First-principles data

crystal, space group, system, expt., functional, remark, highest Γ-point phonon frequency [cm^-1]
ZrS2, -, "sheet, on the lattice of TiS2", -, DFT-LDA, without LO-TO splitting, 385
C, -, sheet, -, revPBE, without LO-TO splitting, 1553
Hf3TiS8, #115, -, -, SevenNet-l3i5 (machine-learned potential), without LO-TO splitting, 370
In5Ga2SbAs6, #160, -, -, PET-OMAD-S (machine-learned potential), without LO-TO splitting, 247
SnGeSe2, -, freestanding sheet, -, GGA-PBE, without LO-TO splitting, 218
GeSi7, #215, (001) plane strained biaxially by -2.25%, -, PET-OMat-S (machine-learned potential), without LO-TO splitting, 510
SnZnTe2, -, "freestanding sheet, in-plane εxx = εyy = -1.5%", -, GGA-PBE, without LO-TO splitting, 207
rutile SnO2, P42/mnm, +3% biaxial strain in the (001) plane, "unstrained SnO2 (rutile, P42/mnm): highest zone-centre phonon 776 cm⁻¹ (B2g Raman)", rigid-ion Morse (force field), without LO-TO splitting, 791
cubic ZrN, -, -, -, r²SCAN, without LO-TO splitting, 488
Tl2CO3, #193, -, -, MACE-MPA-0 (machine-learned potential), without LO-TO splitting, 1284
SrSnO3, R-3m, on the lattice of SrTiO3, -, GGA-PBEsol, without LO-TO splitting, 885
Nb4CN3, #221, -, -, PET-OMat-S (machine-learned potential), without LO-TO splitting, 506